DFT results

1. Mg3NiO4 in Pm-3m, -1.5% uniaxial strain along [110]: SCAN+rVV10 largest spin moment on one atom 1.557 μB
2. La4Pb3SiO4 in I4mm: r²SCAN (remark: doubtful) density of states within about 0.4 eV of the Fermi level 0.314 states/eV per atom
3. NiAlGe in F-43m, under 12 GPa: r²SCAN volume 13.5 Å³ per atom
4. NbNi6Cd in P4/mmm: GGA-PBEsol formation energy -0.16 eV per atom